We ran HSE06 ΔSCF on a Zr atom (bonded to 6 O at 2.04 to 2.36 Å; 2.1 Å from the defect's centre; 6.3 Å into the orthorhombic Hf0.5Zr0.5O2 from the interface) at an O vacancy (charge 0; 5.7 Å into the orthorhombic Hf0.5Zr0.5O2 from the interface) in a stack of o-Hf0.5Zr0.5O2(100)/a-SiO2 heterostructure (remark: atoms' shifts narrowly missed their lab check; one small model of the interface; the alloy is an ordered stand-in) and found that its core-level Zr 3d binding-energy shift (relative to the mean line inside the orthorhombic Hf0.5Zr0.5O2 without the defect) is -1.01 eV.
We ran HSE06 ΔSCF on r2SCAN geometries on F_i–H_i in monoclinic ZrO2 in P21/c (charge 0, atom: Zr with 7 O at 2.06 to 2.37 Å and 1 F at 2.35 Å, 2.4 Å from the defect) (remark: such values missed their lab check, which had only other elements) and found that its Zr 3d core-level shift relative to the perfect crystal is 0.32 eV.